Calculated properties

crystal & space group & case & functional & remark & heat of formation [eV/atom] \\
\hline
tetragonal AlGaNi$_{3}$Ta & P4mm & - & PBEsol & - & -0.45 \\
tetragonal Al$_{4}$As$_{3}$InN$_{2}$ & I-4m2 & - & PET-MAD-S 1.6 (machine-learned potential) & - & -0.55 \\
Bi4SeSTe4 & Pm & - & rev-vdW-DF2 & - & -0.26 \\
monoclinic HfS$_{4}$Se & P2/m & - & r2SCAN+D3(BJ) & - & -0.79 \\
monoclinic Fe$_{5}$Ga & C2/m & FM & r2SCAN+rVV10 & doubtful: it includes the strain energy of another functional's geometry & -0.10 \\
Mg4Ag2Au4InGa & P2/m & - & PBEsol & - & -0.40 \\
monoclinic Ga$_{2}$N$_{4}$SnZn & Pm & - & HSE06 & - & -0.21 \\
Cu4Hg2SiGeS8 & Amm2 & - & PBEsol & - & -0.40 \\